GLLB-SC gives CsLi3O2 (P-3m1) an electron effective mass of 0.58 m₀.
r2SCAN predicts that Ti3Ge (Pm-3n) has a mass per unit volume of 5.618 g/cm3, an average distance from each atom to its closest neighbor of 2.593 Å, a lattice parameter a of 5.037 Å and a Ti-site bond length averaged over the 14 nearest neighbours of 2.927 Å.
PET-OMat-S (machine-learned potential) gives CdZn3STe3 (Pm) (+2% biaxial strain in the (001) plane, other dimensions held) an energy relative to the unstrained structure of 6.849 meV atom⁻¹ and an average in-plane stress (tensile positive) of 1.826 GPa.
revPBE gives rubidium hydroxide (Cmcm) (biaxial ε∥ = -1%, (001) plane) (remark: doubtful: it relaxed to a cell whose proportions differ from the given one's by over 8%) an energy relative to the unstrained structure of 0.273 meV atom⁻¹ and an average in-plane stress (tensile positive) of -0.227 GPa.